Simulation summary

compound	space group	functional	result
CsRbGeTeS2	C2/m, No. 12	r2SCAN+rVV10	Cs 5p PDOS per atom integrated over occupied states 6.0; centroid of the occupied Cs 5p PDOS (E_VBM = 0) -8.00 eV; Rb 4p PDOS per atom integrated over occupied states 6.0; centroid of the occupied Rb 4p PDOS (E_VBM = 0) -10.65 eV; Ge 4s PDOS per atom integrated over occupied states 1.2; centroid of the occupied Ge 4s PDOS (E_VBM = 0) -9.63 eV
Sc2HfCuAu2Zn3	Amm2, No. 38	r2SCAN	Sc 3d PDOS per atom integrated over occupied states 2.0; centre of gravity of the occupied Sc 3d states with respect to the Fermi energy -2.10 eV; Hf 5d PDOS per atom integrated over occupied states 3.4; centre of gravity of the occupied Hf 5d states with respect to the Fermi energy -2.47 eV; Cu 3d PDOS per atom integrated over occupied states 9.8; centre of gravity of the occupied Cu 3d states with respect to the Fermi energy -3.33 eV
MgCuAuIn	F-43m, No. 216	r2SCAN	In 5p PDOS per atom integrated over occupied states 3.1; centre of gravity of the occupied In 5p states with respect to the Fermi energy -3.64 eV
C15H14CoN2O4	P-1	r2SCAN+rVV10	N 2p PDOS per atom integrated over occupied states 3.4; centroid of the occupied N 2p PDOS (E_VBM = 0) -5.36 eV; H 1s PDOS per atom integrated over occupied states 0.7; centroid of the occupied H 1s PDOS (E_VBM = 0) -6.48 eV; Co 3d PDOS per atom integrated over occupied states 7.2; centroid of the occupied Co 3d PDOS (E_VBM = 0) -1.82 eV
BiMnWO6	Cc, No. 9	r2SCAN+U	Bi 6s PDOS per atom integrated over occupied states 1.8; centroid of the occupied Bi 6s PDOS (E_VBM = 0) -8.69 eV; Bi 6p PDOS per atom integrated over occupied states 1.2; centroid of the occupied Bi 6p PDOS (E_VBM = 0) -4.71 eV; Mn 3d PDOS per atom integrated over occupied states 4.9; centroid of the occupied Mn 3d PDOS (E_VBM = 0) -3.70 eV
La2NiPtN	P4/mmm, No. 123	r2SCAN	Pt 5d PDOS per atom integrated over occupied states 9.0; centre of gravity of the occupied Pt 5d states with respect to the Fermi energy -3.35 eV; N 2p PDOS per atom integrated over occupied states 4.1; centre of gravity of the occupied N 2p states with respect to the Fermi energy -4.18 eV
La3CBi	Pnma, No. 62	r2SCAN+rVV10	La 5d PDOS per atom integrated over occupied states 2.1; La 4f PDOS per atom integrated over occupied states 0.2; centre of gravity of the occupied La 4f states with respect to the Fermi energy -1.56 eV; C 2p PDOS per atom integrated over occupied states 3.1; centre of gravity of the occupied C 2p states with respect to the Fermi energy -1.75 eV; Bi 6s PDOS per atom integrated over occupied states 1.6
Sc4Ni3Cu	P4/mmm, No. 123	r2SCAN	Sc 3d PDOS per atom integrated over occupied states 2.0; centre of gravity of the occupied Sc 3d states with respect to the Fermi energy -2.15 eV; Ni 3d PDOS per atom integrated over occupied states 8.9; centre of gravity of the occupied Ni 3d states with respect to the Fermi energy -2.14 eV; Cu 3d PDOS per atom integrated over occupied states 9.7; centre of gravity of the occupied Cu 3d states with respect to the Fermi energy -3.33 eV
Zr4Nb2C3S3	C2/c	r2SCAN	Zr 4d PDOS per atom integrated over occupied states 3.0; centre of gravity of the occupied Zr 4d states with respect to the Fermi energy -3.88 eV; Nb 4d PDOS per atom integrated over occupied states 4.0; centre of gravity of the occupied Nb 4d states with respect to the Fermi energy -3.64 eV; C 2p PDOS per atom integrated over occupied states 3.3; centre of gravity of the occupied C 2p states with respect to the Fermi energy -4.03 eV
TlSr2CaCu2O7	P4/mmm	r2SCAN	O 2p PDOS per atom integrated over occupied states 5.2; centre of gravity of the occupied O 2p states with respect to the Fermi energy -2.44 eV
Ru2TaIn	P4/mmm	r2SCAN	In 5p PDOS per atom integrated over occupied states 2.1; centre of gravity of the occupied In 5p states with respect to the Fermi energy -4.35 eV
HgSn3SbP	P21/m, No. 11	r2SCAN+rVV10	Hg 5d PDOS per atom integrated over occupied states 9.9; centre of gravity of the occupied Hg 5d states with respect to the Fermi energy -7.41 eV; Sn 5s PDOS per atom integrated over occupied states 1.7; centre of gravity of the occupied Sn 5s states with respect to the Fermi energy -6.66 eV; Sn 5p PDOS per atom integrated over occupied states 2.3; centre of gravity of the occupied Sn 5p states with respect to the Fermi energy -3.69 eV
VRu4Si3	P4/mmm	r2SCAN	V 3d PDOS per atom integrated over occupied states 3.8; centre of gravity of the occupied V 3d states with respect to the Fermi energy -2.59 eV; Ru 4d PDOS per atom integrated over occupied states 7.5; centre of gravity of the occupied Ru 4d states with respect to the Fermi energy -3.67 eV; Si 3p PDOS per atom integrated over occupied states 2.6; centre of gravity of the occupied Si 3p states with respect to the Fermi energy -5.51 eV
SrRh2SnAs	P4/nmm, No. 129	r2SCAN	As 4s PDOS per atom integrated over occupied states 1.6; centre of gravity of the occupied As 4s states with respect to the Fermi energy -11.98 eV; As 4p PDOS per atom integrated over occupied states 3.7; centre of gravity of the occupied As 4p states with respect to the Fermi energy -4.30 eV
PdZnInGa	I4mm, No. 107	r2SCAN	In 5p PDOS per atom integrated over occupied states 2.3; centre of gravity of the occupied In 5p states with respect to the Fermi energy -3.63 eV; Ga 4s PDOS per atom integrated over occupied states 1.2; centre of gravity of the occupied Ga 4s states with respect to the Fermi energy -6.47 eV; Ga 4p PDOS per atom integrated over occupied states 2.1; centre of gravity of the occupied Ga 4p states with respect to the Fermi energy -3.52 eV
InGa4Al	C2/m, No. 12	r2SCAN	Ga 4p PDOS per atom integrated over occupied states 2.0; centre of gravity of the occupied Ga 4p states with respect to the Fermi energy -3.85 eV; Al 3p PDOS per atom integrated over occupied states 1.7; centre of gravity of the occupied Al 3p states with respect to the Fermi energy -4.22 eV
BaGe2Te4	I4/m, No. 87	r2SCAN+rVV10	Ba 5p PDOS per atom integrated over occupied states 6.0; centre of gravity of the occupied Ba 5p states with respect to the Fermi energy -14.53 eV; Ge 4s PDOS per atom integrated over occupied states 1.7; centre of gravity of the occupied Ge 4s states with respect to the Fermi energy -8.48 eV; Ge 4p PDOS per atom integrated over occupied states 2.3; Te 5s PDOS per atom integrated over occupied states 1.8
ZrTiGa2	Pmmm	r2SCAN	Zr 4d PDOS per atom integrated over occupied states 3.2; centre of gravity of the occupied Zr 4d states with respect to the Fermi energy -2.07 eV; Ti 3d PDOS per atom integrated over occupied states 2.9; centre of gravity of the occupied Ti 3d states with respect to the Fermi energy -1.68 eV; Ga 4s PDOS per atom integrated over occupied states 1.1; centre of gravity of the occupied Ga 4s states with respect to the Fermi energy -6.99 eV
CaGaSn	P63/mmc, No. 194	r2SCAN	Ga 4s PDOS per atom integrated over occupied states 1.2; centre of gravity of the occupied Ga 4s states with respect to the Fermi energy -7.15 eV; Ga 4p PDOS per atom integrated over occupied states 2.4; centre of gravity of the occupied Ga 4p states with respect to the Fermi energy -3.58 eV; Sn 5s PDOS per atom integrated over occupied states 1.4; centre of gravity of the occupied Sn 5s states with respect to the Fermi energy -7.93 eV
Y6PdBi2	P-62m	r2SCAN+rVV10	Y 4d PDOS per atom integrated over occupied states 2.0; centre of gravity of the occupied Y 4d states with respect to the Fermi energy -1.78 eV; Pd 4d PDOS per atom integrated over occupied states 9.2; centre of gravity of the occupied Pd 4d states with respect to the Fermi energy -3.54 eV; Bi 6s PDOS per atom integrated over occupied states 1.6; centre of gravity of the occupied Bi 6s states with respect to the Fermi energy -11.49 eV
Zr5Si2Sb	I4/mcm, No. 140	r2SCAN	Sb 5p PDOS per atom integrated over occupied states 3.6; centre of gravity of the occupied Sb 5p states with respect to the Fermi energy -3.44 eV
Mg2TeS4	Fdd2, No. 43	r2SCAN	Te 5s PDOS per atom integrated over occupied states 1.9; centroid of the occupied Te 5s PDOS (E_VBM = 0) -11.46 eV; Te 5p PDOS per atom integrated over occupied states 3.0; S 3p PDOS per atom integrated over occupied states 5.0; centroid of the occupied S 3p PDOS (E_VBM = 0) -2.66 eV
La2CuZnAs2O2	P-4m2, No. 115	r2SCAN	O 2p PDOS per atom integrated over occupied states 4.7; centre of gravity of the occupied O 2p states with respect to the Fermi energy -3.48 eV
Ag2HgSn2Br6	P-1, No. 2	r2SCAN+rVV10	Sn 5p PDOS per atom integrated over occupied states 1.6; Br 4p PDOS per atom integrated over occupied states 5.4; centroid of the occupied Br 4p PDOS (E_VBM = 0) -2.60 eV